Crystal	Symmetry	System	Functional	Remark	Substitution energy [eV]
In4N2PAs	P3m1	Si substituting for P, 1 in 4	HSE06	-	1.84
ScInO3	R3	substitutional Cd impurity at the In site (site 1 of 2), 1 in 8	r2SCAN+rVV10	doubtful: it includes the strain energy of another functional's geometry	3.49
Y2HfP3	P-3m1	substitutional Ti impurity at the Y site, 1 in 8	MACE-MPA-0 (machine-learned potential)	-	1.63
Ca2AlTaO6	P21/c	substitutional S impurity at the O site (site 1 of 3), 1 in 24	PBEsol	-	4.74
Ca2CuZn4Si3	C222	substitutional Sn impurity at the Si site (4-fold site), 1 in 9	vdW-DF-cx	doubtful: it includes the strain energy of another functional's geometry	-0.12
Ba2Au3CuAs4	C222	substitutional Ag impurity at the Au site (5-fold site), 1 in 9	HSE06	-	0.31
Y4PtSe2S	P2/m	substitutional Lu impurity at the Y site (next to 1 Pt, 2 S and 3 Se), 1 in 16	PBEsol	-	0.38
chalcopyrite AgAlTe2	-	substitutional Rh impurity at the Al site, 1 in 8	N12	doubtful: it includes the strain energy of another functional's geometry	1.91
black P	Cmce	Br substituting for P, 1 in 24	HSE06+D3(BJ)	doubtful: it includes the strain energy of another functional's geometry	2.50
Ru2Al3	I4/mmm	Ti substituting for Ru, 1 in 10	r2SCAN	-	1.08
LiGaPb2O6	P-31m	substitutional In impurity at the Pb site, 1 in 6	PBEsol	-	-0.33
rock-salt ScN	Fm-3m	Mo substituting for Sc, 1 in 16	PET-MAD-S 1.6 (machine-learned potential)	-	3.79
Tl4Br3At	Cmmm	substitutional Cd impurity at the Tl site (next to 2 At and 4 Br), 1 in 16	r2SCAN+rVV10	doubtful: it includes the strain energy of another functional's geometry	1.32
RuCo5Al6	C2/m	substitutional Ni impurity at the Co site (site 1 of 3), 1 in 15	PET-OMat-S (machine-learned potential)	-	-0.08
2H-BaNiO3	P63/mmc	W substituting for Ni, 1 in 6	HSE06	doubtful: it includes the strain energy of another functional's geometry	-5.82
Nb2C	Pnma	Ta substituting for Nb (site 2 of 2), 1 in 16	r2SCAN	-	-0.10
CaAgGe2	Pnma	substitutional Hf impurity at the Ca site, 1 in 8	rev-vdW-DF2	doubtful: it includes the strain energy of another functional's geometry	1.56
NiAl3	Pnma	substitutional Pb impurity at the Al site (3-fold site), 1 in 24	r2SCAN+SOC	doubtful: it includes the strain energy of another functional's geometry	2.20
LuScHfO5	Cmc21	N substituting for O (site 2 of 5), 1 in 20	MACE-MPA-0 (machine-learned potential)	-	4.55
SnGe8Si3	P1	substitutional Ga impurity at the Ge site (site 6 of 8), 1 in 16	r2SCAN+rVV10	-	0.23
Pd5Sn2	C2/c	In substituting for Sn, 1 in 8	rev-vdW-DF2	doubtful: it includes the strain energy of another functional's geometry	-0.22
Sr3CaSe4	Pm-3m	Ag substituting for Sr, 1 in 12	r2SCAN+D3(BJ)	doubtful: it includes the strain energy of another functional's geometry	5.92
Au13Cu2	P-1	substitutional Zn impurity at the Au site (site 6 of 7), 1 in 26	LDA	doubtful: it includes the strain energy of another functional's geometry	-0.64
Ti2Sn	P63/mmc	Pd substituting for Sn, 1 in 12	HSE06	-	0.52